{"formula": "Ga3AlAs3Bi", "sg": "No. 38", "xc": "PET-OMAD-S+D3(BJ) (machine-learned potential)", "V/N [A^3/atom]": 24.0}
{"formula": "Ta2S3Se", "sg": "No. 156", "xc": "PBE+D3(BJ)", "V/N [A^3/atom]": 19.1}